Simulation summary

Crystal & Space group & System & Theory & Result \\
\hline
Cr2CN & P-6m2, #187 & uniaxial strain ∥ [0001]: -4.5% & DFT-LDA & calculated VBM–CBM gap 0.00 eV \\
Li7NbO6 & R3, #146 & - & HSEsol & calculated minimum direct band gap 5.481 eV \\
Co3NiCu3Zn & P-6m2, #187 & - & DFT (PBE) & magnetic moment 0.62 μB per atom \\
CsPbBr2Cl & P4/mmm, #123 & (100) biaxial strain, ε = +0.8% & WC & hole eff. mass (directional harmonic avg.) 0.157 m_0; ΔE vs. the undeformed cell 0.967 meV/atom; mean biaxial stress (tension positive) 0.481 GPa \\